First-principles data

## monoclinic Sm2MoO6
r2SCAN results
energy offset between the first and second valence bands: 0.28 eV

## Ti2Ta3Nb2 (No. 12)
r2SCAN results
second-order elastic constant C46: 6.0 GPa